an extra Ta atom in amorphous WN, relaxed from the largest voids, mean over sites
functional: RPBE on r²SCAN geometries
remark: not checked against measurements; a learned potential made the glass
solution energy (against bulk Ta): -0.82 eV

Si2Ti [Fddd], V_Ti–N complex, N next to 2 Si, including the vacancy's formation, N taken from NH3 with release of H2, removed Ti referred to the pure element
functional: DFT-r2SCAN
remark: not checked against measurements
solution energy (without zero-point energy): 5.05 eV
solution energy (with zero-point energy): 4.62 eV

interstitial Ti in amorphous Ru70Ta30, relaxed from the largest voids, mean over sites
functional: RPBE on r²SCAN geometries
remark: not checked against measurements; a learned potential made the glass
solution energy (against bulk Ti): -0.74 eV

porous organosilicate glass (SiCOH) with two methyl groups to three Si (modelled as Si27C18O45H54), one NH3 molecule, at one cell's lowest site, centred 2.71 Å from the nearest atom of the undisturbed glass, closest contact H to H 2.30 Å
functional: PBE0-D3(BJ) on r²SCAN+rVV10 geometries
remark: not checked against measurements; the glass is a bond-switching model
solution energy (from the free gas, negative if bound): -0.40 eV

amorphous SiO2 of ordinary density, built by bond switching, one H2 molecule, at one cell's lowest site, centred 2.99 Å from the nearest atom of the undisturbed glass, closest contact H to O 2.64 Å
functional: rev-vdW-DF2 on r²SCAN+rVV10 geometries
remark: not checked against measurements; the glass is a bond-switching model
solution energy (from the free gas, negative if bound): -0.12 eV

Al3Ti [I4/mmm], Ta dopant on an Al site, the lowest of the inequivalent sites, rich limits set by the pure elements or spontaneous vacancies, ignoring other compounds
functional: RPBE on r²SCAN geometries
remark: not checked against measurements
solution energy (Ti-rich, Ta from bulk Ta): 0.15 eV
solution energy (Al-rich, Ta from bulk Ta): 0.67 eV

CNTi2 [I41/amd], Mo dopant on a Ti site, an ordered alloy
functional: PBEsol on r²SCAN geometries
remark: not checked against measurements
solution energy (against bulk Mo and bulk Ti): 2.27 eV

an extra La atom in amorphous Si3N4, charge 0, mean over cells' lowest sites
functional: PBEsol on r²SCAN geometries
remark: not checked against measurements; a learned potential made the glass; the guest binds to a flaw of the glass in some cells; charge or spin leaves the guest in some cells
solution energy (against bulk La): -1.15 eV
solution energy (against a free La atom): -5.89 eV

interstitial Li in amorphous SiO2, charge +1, Fermi level at mid-gap, mean over cells' lowest sites
functional: PBEsol on r²SCAN geometries
remark: not checked against measurements; a learned potential made the glass
solution energy (against bulk Li): -1.70 eV
solution energy (against a free Li atom): -3.38 eV

interstitial Mo in amorphous Cu50Zr50, relaxed from the largest voids, mean over sites
functional: DFT-r2SCAN
remark: not checked against measurements; a learned potential made the glass
solution energy (against bulk Mo): 0.79 eV
solution energy at the easiest hop's saddle (against bulk Mo): 1.75 eV

Os [P63/mmc], bound vacancy–oxygen pair, O next to 3 Os, including the vacancy's formation, O taken from O2 gas
functional: r²SCAN+rVV10 on rescaled r²SCAN geometries
remark: not checked against measurements
solution energy (without zero-point energy): 2.35 eV
solution energy (with zero-point energy from r2SCAN): 2.40 eV

ZrN [Fm-3m], Li on Zr's site
functional: optB86b-vdW on r²SCAN geometries
remark: not checked against measurements
solution energy (against bulk Li and bulk Zr): 1.40 eV